Crystal  Space group  System  Functional  Average nearest-neighbor distance [angstrom]  Average distance from the Ga site to its 4 nearest neighbors [angstrom]
InGa4PSb4  I-4  on the lattice of InAl4PSb4  HSE06 hybrid DFT  2.552  2.604